the bcc W(110) / 4 atomic planes of hcp Ti(0001) / fcc Cu(111) junction, listed from the bottom up, matched at 10:9:12 surface cells, strained by up to 2.2%, each crystal's close-packed rows turned from the last one's by 0° then 29° by r2SCAN (remark: an idealized interface) => layer spacing where the lower tungsten meets the titanium 2.31 angstrom, smallest nearest-neighbour W–Ti separation between the lower tungsten crystal and the titanium 2.67 angstrom
hcp Ru(0001) / 3 atomic planes of Ta-terminated WC-type TaN(0001) / hcp Ru(0001) junction, stack listed bottom to top, 16:13:16 surface unit cells, maximum strain 1.4%, twist between close-packed rows of successive crystals 14° then 14° by r2SCAN (remark: an idealized interface; a layer is distorted or partly rebuilt; a lower structure may exist) => d_int (lower Ru to TaN) 2.27 angstrom, nearest-neighbor Ru-N distance (shortest) across the lower TaN/Ru interface 3.65 angstrom, nearest-neighbor Ru-Ta distance (shortest) across the lower TaN/Ru interface 2.47 angstrom
Mo-terminated A15 Mo3Al(001) / 4 atomic planes of hcp Ru(0001) / Mo-terminated A15 Mo3Al(001) junction, stack listed bottom to top, 4:15:4 surface unit cells, maximum strain 2.3%, twist between close-packed rows of successive crystals 14° then 14° by r2SCAN (remark: an idealized interface; a layer is distorted or partly rebuilt; a lower structure may exist) => interlayer spacing (between the lower Mo3Al and the Ru) 1.32 Å, minimum Al–Ru separation between the underlying Mo3Al and the Ru film 2.51 angstrom, minimum Mo–Ru separation between the underlying Mo3Al and the Ru film 2.45 angstrom
the fcc Rh(111) / 1 atomic plane of rock-salt TiN(001) / fcc Rh(111) junction, listed from the bottom up, matched at 16:11:16 surface cells, strained by up to 1.6%, each crystal's close-packed rows turned from the last one's by 4° then 4°, the two leads twinned by r2SCAN (remark: an idealized interface) => TiN/upper Rh interfacial interlayer spacing 2.27 angstrom, closest N-Rh approach between the TiN and the upper Rh 2.20 angstrom, closest Ti-Rh approach between the TiN and the upper Rh 2.46 angstrom
the CsCl-type RhAl(110) / 7 atomic planes of Ta-terminated rock-salt TaN(111) / CsCl-type RhAl(110) junction, listed from the bottom up, matched at 8:12:8 surface cells, strained by up to 2.9%, each crystal's close-packed rows turned from the last one's by 7° then 7° by r2SCAN (remark: an idealized interface; a layer is distorted or partly rebuilt) => interlayer distance between TaN and the upper RhAl 2.37 angstrom, shortest N-Al distance across the top TaN/RhAl interface 3.77 angstrom, shortest N-Rh distance across the top TaN/RhAl interface 3.52 angstrom, shortest Ta-Al distance across the top TaN/RhAl interface 2.69 angstrom, shortest Ta-Rh distance across the top TaN/RhAl interface 2.53 angstrom
fcc Rh(111) / 1 atomic plane of bcc W(110) / fcc Rh(111) junction, bottom-to-top order, 6:5:6 commensurate interface supercell (surface cells per layer), max. strain 2.6%, layer-to-layer twist of close-packed rows 19°, then 19°, top electrode twinned with respect to the bottom one by r2SCAN (remark: an idealized interface; a layer is distorted or partly rebuilt) => layer spacing where the lower rhodium meets the tungsten 2.17 angstrom, smallest nearest-neighbour Rh–W separation between the lower rhodium crystal and the tungsten 2.62 angstrom
Cu/TiN/Cu sandwich with fcc (111) metal and a 11-plane, N-terminated B1 TiN(111) interlayer, lowest layer named first, shared in-plane supercell holding 13:9:13 surface cells, peak strain 1%, angle between close-packed rows across the lower interface 14°, across the upper 14°, metal on both sides oriented alike by r2SCAN (remark: an idealized interface) => d_int (lower Cu to TiN) 1.76 angstrom, nearest-neighbor Cu-N distance (shortest) across the lower TiN/Cu interface 1.91 angstrom, nearest-neighbor Cu-Ti distance (shortest) across the lower TiN/Cu interface 2.79 angstrom
L12 Al3Sc(111) / 7 atomic planes of N-terminated rock-salt TiN(111) / L12 Al3Sc(111) junction, stack order bottom-up, domain matching of 1:4:1 surface cells, strains within 2.3%, close-packed directions coincident, electrodes aligned by r2SCAN (remark: an idealized interface) => interlayer spacing at the bottom Al3Sc/TiN interface 1.14 angstrom, shortest interfacial Al-N distance, bottom Al3Sc to TiN 1.99 angstrom, shortest interfacial Al-Ti distance, bottom Al3Sc to TiN 2.95 angstrom, shortest interfacial Sc-N distance, bottom Al3Sc to TiN 2.17 angstrom, shortest interfacial Sc-Ti distance, bottom Al3Sc to TiN 3.09 angstrom
Ti-terminated (111) interface of NaCl-structure TiN with (111)-oriented FCC Ir, bottom layer named first, 13:16 surface-cell coincidence, residual strain ≤ 0.4%, close-packed rows at 14° to those of the preceding crystal by r2SCAN (remark: an idealized interface) => interlayer spacing (between the lower TiN and the upper Ir) 2.20 Å, closest N–Ir contact between the TiN below and the iridium above 3.37 angstrom, closest Ti–Ir contact between the TiN below and the iridium above 2.39 angstrom
fcc Al(111) / one sheet of graphene / fcc Al(111) junction, listed from the bottom up, matched at 3:4:3 surface cells, strained by up to 0.2%, each crystal's close-packed rows turned from the last one's by 30° then 30°, the two leads twinned, taking the sheet's zigzag rows by r²SCAN+rVV10 (remark: an idealized interface) => interlayer spacing (between the graphene and the upper Al) 3.69 Å, shortest C-Al distance (between the graphene and the upper Al) 3.75 Å
the bcc Mo(110) / 3 atomic planes of N-terminated rock-salt TiN(111) / hcp Ru(0001) junction, listed from the bottom up, matched at 14:12:15 surface cells, strained by up to 3.8%, each crystal's close-packed rows turned from the last one's by 0° then 19° by r2SCAN (remark: an idealized interface) => d_int (lower Mo to TiN) 1.22 angstrom, nearest-neighbor Mo-N distance (shortest) across the lower TiN/Mo interface 2.07 angstrom, nearest-neighbor Mo-Ti distance (shortest) across the lower TiN/Mo interface 2.88 angstrom
hcp Ru(0001) / 7 atomic planes of Ta-terminated rock-salt TaN(111) / fcc Cu(111) junction, stack listed bottom to top, 12:9:13 surface unit cells, maximum strain 1.4%, twist between close-packed rows of successive crystals 30° then 14° by r2SCAN (remark: an idealized interface; a lower structure may exist) => TaN/upper Cu interfacial interlayer spacing 2.19 angstrom, closest N-Cu approach between the TaN and the upper Cu 3.40 angstrom, closest Ta-Cu approach between the TaN and the upper Cu 2.46 angstrom
Mo(110)/4 ML Ru(0001)/Mo(110) (bcc/hcp/bcc) stack, stack listed bottom to top, 14:15:14 surface unit cells, maximum strain 1.8%, twist between close-packed rows of successive crystals 11° then 11° by r2SCAN (remark: an idealized interface) => interlayer distance between Ru and the upper Mo 2.27 angstrom, separation of the closest Ru–Mo atom pair across the boundary between the Ru and the upper Mo 2.43 angstrom
C54 TiSi2(001) / 4 atomic planes of hcp Ti(0001) / bcc Mo(110) junction, layer sequence from the bottom, lattice-matched with 7:19:21 surface cells, maximum strain of 2.9%, close-packed rows rotated 11° and 0°, each relative to the crystal below, lattice parameters a < b < c by r2SCAN (remark: an idealized interface; a lower structure may exist) => interlayer distance between Ti and the upper Mo 2.30 angstrom, separation of the closest Ti–Mo atom pair across the boundary between the Ti and the upper Mo 2.62 angstrom
all-bcc W(110)/Ta(110)/W(110) junction with 2 atomic layers of Ta, bottom layer first, strain at most 2.7%, close-packed rows parallel by r2SCAN (remark: an idealized interface) => layer spacing where the lower tungsten meets the tantalum 2.28 angstrom, smallest nearest-neighbour W–Ta separation between the lower tungsten crystal and the tantalum 2.79 angstrom
interface of fcc Cu(111) with overlying hcp Ru(0001), bottom layer named first, 13:12 surface-cell coincidence, residual strain ≤ 1.4%, close-packed rows at 16° to those of the preceding crystal by r2SCAN (remark: an idealized interface) => interplanar spacing across the interface between the lower Cu and upper Ru crystals 2.28 angstrom, d_min(Cu–Ru) across the lower Cu/upper Ru interface 2.46 angstrom